Relaxed structures from a DFT study of the etch step (*Ge)GeHF2 + HCl(g) → *GeH + GeHClF2(g) (HCl breaking the last Ge-Ge back bond) on Ge(111), with one H on each top Ge atom

They can include metastable forms, forms that only their symmetry keeps from distorting, and reference structures, such as a clean host or a free molecule. Many lattices were held, and may come from another functional. Learned potentials proposed many of the starting structures, and made any amorphous part.

A slab (1 Cl, 2 F, 55 Ge and 19 H atoms), relaxed in r2SCAN+rVV10 with the first 27 atoms held:
77
Lattice="11.9997 0 0 -5.9999 10.3921 0 0 0 27.5" pbc="T T F"
H 0 0 6
H 4 0 6
H 8 0 6
H -2 3.464 6
H 2 3.464 6
H 6 3.464 6
H -4 6.928 6
H 0 6.928 6
H 4 6.928 6
Ge 0 0 7.541
Ge 4 0 7.541
Ge 8 0 7.541
Ge -2 3.464 7.541
Ge 2 3.464 7.541
Ge 6 3.464 7.541
Ge -4 6.928 7.541
Ge 0 6.928 7.541
Ge 4 6.928 7.541
Ge 0 2.309 8.358
Ge 4 2.309 8.358
Ge 8 2.309 8.358
Ge -2 5.773 8.358
Ge 2 5.773 8.358
Ge 6 5.773 8.358
Ge -4 9.237 8.358
Ge 0 9.237 8.358
Ge 4 9.237 8.358
Ge 0 2.309 10.793
Ge 4 2.308 10.794
Ge 7.997 2.313 10.797
Ge -2.004 5.771 10.798
Ge 1.999 5.771 10.798
Ge 6.005 5.769 10.797
Ge -3.993 9.241 10.792
Ge -0.007 9.239 10.794
Ge 3.998 9.24 10.795
Ge 2.001 1.155 11.613
Ge 6 1.153 11.612
Ge 10 1.157 11.61
Ge -0.001 4.616 11.613
Ge 4.003 4.617 11.614
Ge 8.001 4.618 11.636
Ge -2 8.078 11.618
Ge 1.997 8.083 11.61
Ge 6.006 8.084 11.593
Ge 6.029 8.098 14.032
Ge 2.01 1.158 14.056
Ge 5.997 1.155 14.053
Ge 9.999 1.158 14.051
Ge 0.001 4.615 14.054
Ge 4.005 4.598 14.063
Ge 7.999 4.615 14.084
Ge -2 8.082 14.062
Ge 1.969 8.101 14.057
Ge 0.004 0.009 14.835
Ge 4.004 6.944 14.755
Ge 8.002 0.014 14.851
Ge -1.994 3.461 14.856
Ge 1.997 3.463 14.856
Ge 6.005 3.453 14.867
Ge -3.995 6.926 14.86
Ge -0.006 6.915 14.857
Ge -1.995 10.388 14.853
H 8.015 0.008 16.398
H -1.982 3.449 16.405
H 6.001 3.414 16.41
H 2.005 3.458 16.403
H -0.012 6.905 16.401
H -4.012 6.953 16.407
H -1.991 10.385 16.401
H 6.004 10.378 16.385
Ge 4.13 6.904 17.171
F 5.346 5.725 17.593
F 2.659 6.133 17.786
H 4.351 8.079 18.128
H 1.51 7.407 18.482
Cl 0.977 8.553 18.759

A slab (1 Cl, 2 F, 55 Ge and 19 H atoms), relaxed in r2SCAN+rVV10 with the first 27 atoms held:
77
Lattice="11.9997 0 0 -5.9999 10.3921 0 0 0 27.5" pbc="T T F"
H 0 0 6
H 4 0 6
H 8 0 6
H -2 3.464 6
H 2 3.464 6
H 6 3.464 6
H -4 6.928 6
H 0 6.928 6
H 4 6.928 6
Ge 0 0 7.541
Ge 4 0 7.541
Ge 8 0 7.541
Ge -2 3.464 7.541
Ge 2 3.464 7.541
Ge 6 3.464 7.541
Ge -4 6.928 7.541
Ge 0 6.928 7.541
Ge 4 6.928 7.541
Ge 0 2.309 8.358
Ge 4 2.309 8.358
Ge 8 2.309 8.358
Ge -2 5.773 8.358
Ge 2 5.773 8.358
Ge 6 5.773 8.358
Ge -4 9.237 8.358
Ge 0 9.237 8.358
Ge 4 9.237 8.358
Ge 0.001 2.31 10.794
Ge 3.999 2.307 10.795
Ge 8.001 2.312 10.797
Ge -2.002 5.772 10.796
Ge 2.001 5.772 10.794
Ge 6.003 5.771 10.798
Ge -3.999 9.239 10.794
Ge -0.002 9.24 10.793
Ge 4.005 9.238 10.795
Ge 2 1.154 11.618
Ge 6.002 1.156 11.614
Ge 10.002 1.155 11.614
Ge 0.001 4.618 11.612
Ge 4.003 4.614 11.61
Ge 8.002 4.618 11.628
Ge -1.999 8.082 11.61
Ge 2 8.085 11.599
Ge 6.006 8.081 11.615
Ge 1.998 8.084 14.038
Ge 1.999 1.155 14.063
Ge 6 1.157 14.06
Ge 10.003 1.155 14.058
Ge 0.002 4.616 14.055
Ge 4 4.611 14.052
Ge 8.002 4.62 14.074
Ge -2 8.083 14.052
Ge 6.007 8.082 14.059
Ge 0.005 6.928 14.832
Ge 3.997 6.925 14.8
Ge -1.998 10.39 14.844
Ge 2.003 10.389 14.836
Ge -1.995 3.462 14.852
Ge 2.002 3.464 14.85
Ge 6 3.466 14.855
Ge -3.993 6.93 14.856
Ge -5.999 10.389 14.85
H 3.965 6.933 16.335
H -1.981 3.456 16.403
H 2.006 3.465 16.399
H 5.991 3.463 16.406
H -3.976 6.939 16.403
H 0.017 6.933 16.383
H -1.991 10.378 16.395
H 2.008 10.379 16.388
H 6 10.383 16.401
F 5.905 6.785 18.143
F 3.685 5.205 18.35
Cl 3.251 8.241 18.888
Ge 4.484 6.54 19.077
H 4.858 6.209 20.503

A slab (1 Cl, 2 F, 55 Ge and 19 H atoms), relaxed in r2SCAN+rVV10 with the first 27 atoms held:
77
Lattice="11.9997 0 0 -5.9999 10.3921 0 0 0 27.5" pbc="T T F"
H 0 0 6
H 4 0 6
H 8 0 6
H -2 3.464 6
H 2 3.464 6
H 6 3.464 6
H -4 6.928 6
H 0 6.928 6
H 4 6.928 6
Ge 0 0 7.541
Ge 4 0 7.541
Ge 8 0 7.541
Ge -2 3.464 7.541
Ge 2 3.464 7.541
Ge 6 3.464 7.541
Ge -4 6.928 7.541
Ge 0 6.928 7.541
Ge 4 6.928 7.541
Ge 0 2.309 8.358
Ge 4 2.309 8.358
Ge 8 2.309 8.358
Ge -2 5.773 8.358
Ge 2 5.773 8.358
Ge 6 5.773 8.358
Ge -4 9.237 8.358
Ge 0 9.237 8.358
Ge 4 9.237 8.358
Ge 0.003 2.313 10.796
Ge 4 2.312 10.796
Ge 7.998 2.308 10.792
Ge -1.999 5.772 10.796
Ge 1.998 5.773 10.796
Ge 6.002 5.773 10.797
Ge -3.992 9.242 10.794
Ge -0.003 9.243 10.792
Ge 4.007 9.239 10.795
Ge 2.002 1.157 11.617
Ge 6 1.157 11.618
Ge 10.002 1.157 11.607
Ge 0.002 4.62 11.624
Ge 4.001 4.62 11.617
Ge 8.001 4.614 11.609
Ge -1.995 8.081 11.615
Ge 2.001 8.086 11.596
Ge 6.012 8.084 11.61
Ge 10.005 1.157 14.046
Ge 8.002 4.614 14.049
Ge 1.981 8.095 14.037
Ge 2.008 1.159 14.058
Ge 5.995 1.158 14.062
Ge 0.002 4.615 14.07
Ge 4 4.595 14.065
Ge -1.992 8.084 14.058
Ge 6.042 8.1 14.056
Ge 0.004 0.015 14.845
Ge 8.005 0.008 14.835
Ge 9.999 3.461 14.849
Ge 4.011 6.94 14.757
Ge 1.997 3.459 14.866
Ge 6.011 3.464 14.861
Ge -3.977 6.912 14.85
Ge 0.004 6.923 14.856
Ge -1.998 10.389 14.853
H 11.987 0.011 16.392
H 2.005 3.44 16.41
H 6.012 3.464 16.408
H 9.994 3.451 16.397
H -3.953 6.889 16.392
H 0.027 6.941 16.404
H -1.993 10.387 16.401
H 2.014 10.38 16.385
Ge 3.991 6.949 17.178
F 2.915 5.696 17.734
F 5.558 6.338 17.734
H 3.731 8.154 18.09
H 6.717 7.622 18.368
Cl -4.658 8.721 18.648

A slab (1 Cl, 2 F, 55 Ge and 19 H atoms), relaxed in r2SCAN+rVV10 with the first 27 atoms held:
77
Lattice="11.9997 0 0 -5.9999 10.3921 0 0 0 27.5" pbc="T T F"
H 0 0 6
H 4 0 6
H 8 0 6
H -2 3.464 6
H 2 3.464 6
H 6 3.464 6
H -4 6.928 6
H 0 6.928 6
H 4 6.928 6
Ge 0 0 7.541
Ge 4 0 7.541
Ge 8 0 7.541
Ge -2 3.464 7.541
Ge 2 3.464 7.541
Ge 6 3.464 7.541
Ge -4 6.928 7.541
Ge 0 6.928 7.541
Ge 4 6.928 7.541
Ge 0 2.309 8.358
Ge 4 2.309 8.358
Ge 8 2.309 8.358
Ge -2 5.773 8.358
Ge 2 5.773 8.358
Ge 6 5.773 8.358
Ge -4 9.237 8.358
Ge 0 9.237 8.358
Ge 4 9.237 8.358
Ge 0.001 2.309 10.797
Ge 4.002 2.302 10.792
Ge 7.999 2.308 10.793
Ge -1.997 5.773 10.796
Ge 1.995 5.772 10.796
Ge 6.003 5.776 10.795
Ge -3.994 9.242 10.794
Ge -0.003 9.236 10.795
Ge 4.001 9.238 10.796
Ge 2.003 1.156 11.621
Ge 6.004 1.151 11.617
Ge 10 1.155 11.611
Ge 0.001 4.616 11.625
Ge 4.002 4.614 11.594
Ge 8.003 4.616 11.608
Ge -1.999 8.081 11.621
Ge 2 8.082 11.612
Ge 6.008 8.087 11.61
Ge 4.008 4.589 14.034
Ge 8.009 4.616 14.048
Ge 6.002 1.142 14.061
Ge 2.006 1.156 14.064
Ge 10.001 1.153 14.052
Ge 0.001 4.621 14.07
Ge -1.996 8.083 14.064
Ge 1.982 8.089 14.06
Ge 6.038 8.102 14.056
Ge -1.997 3.458 14.849
Ge 6.016 3.455 14.836
Ge 4.018 6.922 14.752
Ge 0.001 0.015 14.855
Ge 8.009 0.001 14.859
Ge 2.003 3.465 14.854
Ge -3.986 6.915 14.854
Ge -0.003 6.924 14.865
Ge -1.999 10.389 14.859
H -0.004 0.039 16.397
H 2.034 3.477 16.402
H 6.003 3.472 16.387
H 9.991 3.451 16.398
H -0.012 6.933 16.409
H 8.003 6.896 16.4
H -1.99 10.391 16.407
H 2.011 10.385 16.406
Ge 3.999 6.907 17.172
F 2.354 6.679 17.701
F 4.317 8.56 17.723
H 4.855 6.041 18.104
H 6.004 8.896 18.357
Cl -4.738 8.899 18.66

A slab (1 Cl, 2 F, 55 Ge and 19 H atoms), relaxed in r2SCAN+rVV10 with the first 27 atoms held:
77
Lattice="11.9997 0 0 -5.9999 10.3921 0 0 0 27.5" pbc="T T F"
H 0 0 6
H 4 0 6
H 8 0 6
H -2 3.464 6
H 2 3.464 6
H 6 3.464 6
H -4 6.928 6
H 0 6.928 6
H 4 6.928 6
Ge 0 0 7.541
Ge 4 0 7.541
Ge 8 0 7.541
Ge -2 3.464 7.541
Ge 2 3.464 7.541
Ge 6 3.464 7.541
Ge -4 6.928 7.541
Ge 0 6.928 7.541
Ge 4 6.928 7.541
Ge 0 2.309 8.358
Ge 4 2.309 8.358
Ge 8 2.309 8.358
Ge -2 5.773 8.358
Ge 2 5.773 8.358
Ge 6 5.773 8.358
Ge -4 9.237 8.358
Ge 0 9.237 8.358
Ge 4 9.237 8.358
Ge 0.004 2.309 10.795
Ge 4.004 2.305 10.796
Ge 8.001 2.307 10.796
Ge -1.998 5.772 10.796
Ge 2 5.771 10.797
Ge 6.005 5.768 10.795
Ge -3.994 9.243 10.793
Ge -0.003 9.238 10.793
Ge 3.998 9.239 10.794
Ge 2.004 1.157 11.623
Ge 6.005 1.151 11.619
Ge 10.005 1.155 11.612
Ge 0.003 4.615 11.618
Ge 4.004 4.615 11.612
Ge 8.006 4.615 11.621
Ge -1.999 8.08 11.616
Ge 1.998 8.082 11.608
Ge 6.006 8.083 11.593
Ge 6.03 8.098 14.031
Ge 2.012 1.159 14.067
Ge 6.001 1.153 14.061
Ge 9.999 1.157 14.053
Ge 0.003 4.616 14.06
Ge 4.009 4.591 14.059
Ge 8.003 4.615 14.066
Ge -1.998 8.085 14.059
Ge 1.973 8.097 14.052
Ge 4.007 6.937 14.749
Ge 0.004 0.008 14.839
Ge 8.006 0.007 14.854
Ge -1.994 3.462 14.853
Ge 1.999 3.466 14.862
Ge 6.013 3.455 14.863
Ge -3.994 6.923 14.852
Ge -0.007 6.918 14.855
Ge -1.993 10.389 14.858
H 6.011 3.437 16.407
H -1.989 3.454 16.402
H 2.014 3.466 16.409
H -0.022 6.908 16.398
H 7.983 6.938 16.401
H -1.988 10.384 16.405
H 2.025 10.391 16.4
H 6.001 10.373 16.39
Ge 4.05 6.93 17.168
F 5.108 5.654 17.705
F 2.474 6.336 17.717
H 4.334 8.117 18.095
H 1.355 7.618 18.381
Cl 0.747 8.713 18.709
